CCSD(T)//ωB97X-D3(BJ) predicts that the gas-phase DEA reaction GeF2(NH2)2 + e⁻ → GeF(NH2)2⁻ + F (remark: not checked against measurements) has a 0 K thermochemical limit for the reaction of 3.51 eV.